Simulation summary

Q: What does MACE-MPA-0 (machine-learned potential) give for Cd3Al2SnO8 (No. 8)?
A: The VRH shear modulus G is 40.65 GPa, the modulus of elasticity (Hill average) is 111.3 GPa, the polycrystalline Poisson's ratio ν (Hill average) is 0.369, the aggregate compressional wave velocity V_P is 5.738 km s⁻¹, the polycrystalline transverse sound velocity is 2.616 km s⁻¹ and the Debye characteristic temperature from elastic data is 375.9 K.

Q: What does PW91 give for Ga2AlAs3 (No. 156)?
A: The V/N is 24 Å3/atom.

Q: What does r²SCAN+rVV10 give for NaY2CuS4 (Cmcm)?
A: The effective mass of electrons is 0.74 m0.

Task: estimate the PBE+D3(BJ) result for VPbSSe3 (No. 156).
Answer: net magnetic moment μ 0.2 μ_B/atom

Task: estimate the GGA-PBEsol result for WTeMo2O12 (No. 8) (under biaxial strain of -1% in the (001) plane).
Answer: effective mass of electrons 0.71 m0

Q: What does GGA-PBE give for Pb2InNbO6 (Amm2) (-1% biaxial strain in the (100) plane)?
A: The calculated minimum direct band gap is 2.866 eV.

Task: estimate the mBJ result for CsAgF2 (No. 166) (remark: doubtful).
Answer: directional harmonic mean hole mass ⟨1/m_h*⟩⁻¹ 4.828 m0

Task: estimate the SevenNet-0 (machine-learned potential) result for Mg2SnSiO6 (No. 146).
Answer: elastic stiffness constant C44 62.42 GPa, polycrystalline Poisson's ratio ν (Hill average) 0.286, aggregate compressional wave velocity V_P 7.509 km s⁻¹, polycrystalline transverse sound velocity 4.111 km s⁻¹ and Debye characteristic temperature from elastic data 625.9 K